At the r²SCAN+U+rVV10 shifted to the HSE06 gap level, NbMoBr6Cl4 (space group #1) shows a refractive index in the long-wavelength limit of 2.40, an electronic part of the relative permittivity (ε_el) of 5.77, a 589 nm refractive index of 2.91, a birefringence Δn at long wavelengths of 0.087, a birefringence Δn at 589 nm of 0.385 and a direct absorption edge (α = 1 μm⁻¹) of 1.46 eV.